formula	symmetry	case	method	remark	result
β-Ga2O3	C2/m	oxygen self-interstitial, charge -2, atom: Ga with 5 O at 1.84 to 2.05 Å, 2.1 Å from the defect	r²SCAN	-	Bader charge of Ga (ground state) 1.95 e; change in the Bader charge of Ga (from the perfect crystal) 0.04 e
clean (110) surface of GaAs	-	surface Ga atom (bonded to 3 As, and to O of the adsorbate; 0.4 Å below the adsorbate-free surface's top heavy atom) beside intact adsorbed acetylacetone (enol), coverage 0.74 per nm²	r2SCAN on r2SCAN+rVV10 geometries	-	Bader charge of Ga (ground state) 0.87 e; Bader charge of Ga (with the core hole, counting its charge) 0.85 e
a-InGaZnO4 with OH coverage of 6.9 nm⁻²	-	surface Ga atom (bonded to 4 O, and to O of the adsorbate; 2.4 Å below the adsorbate-free surface's top heavy atom) beside reacted hexafluoroacetylacetone (enol) (split into C5HF6O2 (on Ga) and H (on O)), coverage 0.86 per nm²	r2SCAN on r2SCAN+rVV10 geometries	one small patch, and a learned potential made the glass; the surface is metastable, as it has a lower form; other products may be lower	Bader charge of Ga (ground state) 1.93 e; Bader charge of Ga (with the core hole, counting its charge) 2.32 e
wurtzite GaN	P63mc	interstitial F next to interstitial F, charge -2	r²SCAN	-	Bader charge of Ga (one atom 1.5 Å from the defect's centre) 1.76 e; Bader charge of Ga (one atom 2.1 Å from the defect's centre) 1.66 e; Bader charge of N (one atom 2.1 Å from the defect's centre) -1.58 e; Bader charge of N (one atom 2.2 Å from the defect's centre) -1.61 e; Bader charge of Ga (mean over 2 atoms 2.7 Å from the defect's centre) 1.67 e; Bader charge of N (mean over 4 atoms 2.9 Å from the defect's centre) -1.60 e